Computed values

Al3 Ga1 In2 Sb6 in Cm | r2SCAN | calculated widest gap near the Fermi level 0.798 eV | calculated gap between filled and empty levels 0.798 eV
Al1 As3 Ga2 in Imm2 | HSE06@PBE | calculated widest gap near the Fermi level 1.347 eV | calculated gap between filled and empty levels 1.347 eV